Compound, System, Method, Remark, Result
"hydroxylated α-cristobalite SiO2(101) (4.9 OH/nm², single silanols)", "etch step (*O)Si(OH)3 + HF(g) → *OH + SiF(OH)3(g) (HF breaking the last Si-O back bond; once the site has reacted with 2 H2O), 1.63 nm² cell", r2SCAN+rVV10, charges from the smooth valence density, Bader charge of the reacting O atom at the transition state -1.57 e; Bader charge of the reacting Si atom at the transition state 3.22 e; Bader charge of the reacting F atom at the transition state -0.79 e; Bader charge of the reacting H atom at the transition state 0.70 e
a-HfO2 with a surface OH coverage of 6.7 per nm², "reaction O-H* + Hf(NMe2)4 → O-Hf(NMe2)3* + HNMe2 (Hf(NMe2)4 = tetrakis(dimethylamido)hafnium) at a full inhibitor layer of 3-hexyne (bound by hexyne + H* → C6H11*; 2.5 per nm²), 1.19 nm² cell", r2SCAN+rVV10, "a surface atom is drawn up, over an unknown barrier; an unconfirmed saddle; one patch of a glass that a learned potential made", Bader charge of the reacting O atom at the transition state -1.32 e; Bader charge of the reacting H atom at the transition state 0.58 e; Bader charge of the reacting Hf atom at the transition state 2.47 e; Bader charge of the reacting N atom at the transition state -1.25 e
a-Al2O3 with a surface OH coverage of 7.2 per nm², "reaction O-H* + Mo(NtBu)2(NMe2)2 → O-Mo(NtBu)2(NMe2)* + HNMe2 (Mo(NtBu)2(NMe2)2 = bis(tert-butylimido)bis(dimethylamido)molybdenum) at a full inhibitor layer of ethanol (bound by EtOH + OH* → C2H5O* + H2O; 5.4 per nm²), less one molecule per cell,, 1.11 nm² cell", r2SCAN+rVV10, one patch of a glass that a learned potential made; the slab has a lower form, Bader charge of the reacting O atom at the transition state -1.48 e; Bader charge of the reacting H atom at the transition state 0.57 e; Bader charge of the reacting Mo atom at the transition state 2.31 e; Bader charge of the reacting N atom at the transition state -1.18 e